First-principles data

According to DFT-LDA, LuHBrI (P3̄m1, trigonal) (ordered P3̄m1 structure with 25% unlike-atom pairs) (remark: doubtful: it includes the strain energy of another functional's geometry) has an E − E(P3̄m1 order, 10% unlike pairs) of 0.193 meV atom⁻¹. At the r2SCAN meta-GGA level, NbZrCAs (P6₃mc, hexagonal) shows an E − E(P3̄m1 order, 10% unlike pairs) of 0.504 meV atom⁻¹.